Simulation summary

formula, symmetry, system, theory, remark, density of states within about 0.2 eV of the Fermi level [states/eV per atom]
Si3GeSn2, Imm2, +0.8% uniaxial strain along [001], r²SCAN, "doubtful: the average over energy may be far from the value at the Fermi level itself, and can even change the other way", 0.036